Ti3Co20B6 (Fm-3m): theory against experiment

Lattice constant a: calculated: DFT (PBE) 10.48 Å | experiment: 10.526 Å (298 K); 10.542 Å (Cr23C6 type (tau))